Simulation summary

1. tetragonal GeSb$_2$Te$_4$ (space group #119): PBE atomic volume 33.0 Å^3/atom
2. Ti5RhAl10 (space group P4mm): PBEsol atomic volume 15.3 Å^3/atom
3. Nd3Ni13B2 (space group P6/mmm): PBE (remark: 4f levels left out) calculated k-mesh bandgap (can be wider than the actual bandgap, values under 0.1 eV given as 0) 0.00 eV
4. cubic B$_4$N$_3$P (space group #215): PET-OMAD-S (machine-learned potential) (remark: without LO-TO splitting) ω$_{max}$(Γ) 1169 cm⁻¹
5. tetragonal ordered In$_{0.25}$Ga$_{0.25}$Al$_{0.5}$N (space group #111): PBE ε(0) 10.4
6. monoclinic FeNbSe$_4$ (space group #8), (100) in-plane biaxial strain of -0.5%: PBE+rVV10L (remark: doubtful: it includes the strain energy of another functional's geometry) strain energy E$_s$ 2.683 meV per atom
7. InSe, sheet, +1.5% biaxial strain in its plane: PBEsol calculated band gap E$_g$ 1.37 eV
8. cubic Co$_4$TiAl$_3$ (space group #229): PET-OMat-S (machine-learned potential) heat of formation -0.58 eV per atom
9. orthorhombic GaAlNP (space group #26), (001) in-plane biaxial strain of +1.5%: HSE06@PBE calculated band gap E$_g$ 0.93 eV
10. orthorhombic ordered Li$_4$Si$_{0.5}$Ge$_{0.5}$O$_4$ (space group #38), ε_[010] = -1.6%, uniaxial: rigid-ion Morse (force field) atomic volume 9.5 Å^3/atom
11. cubic GaBi (space group #221): LDA heat of formation 0.13 eV per atom
12. monoclinic ordered NbWS$_{2.5}$Te$_{0.5}$Se (space group #6): r2SCAN+D3(BJ) lattice parameter a 5.730 angstrom, lattice parameter b 3.257 angstrom, unit-cell parameter c 13.12 angstrom, ρ 6.779 g/cm³, mean nearest-neighbour (NN) spacing 2.477 angstrom, lattice parameter β (conventional cell) 90.55 deg